When the 10 non-hydroxyl O atoms (those within 4 Å of the defect) at interstitial H (charge +1; as a hydroxyl; nearest metals In at 2.5 Å, In at 2.5 Å, In at 2.6 Å, In at 3.1 Å and Ga at 3.3 Å) in amorphous In-Ga-Zn oxide (In:Ga:Zn = 3:2:1) is calculated with r²SCAN (remark: not checked against measurements; a learned potential made the glass; without the cell's charged background, about 0.2 eV higher per unit of positive charge), the average initial-state O 1s core-level binding energy shift relative to the same atoms in the defect-free structure is 0.11 eV.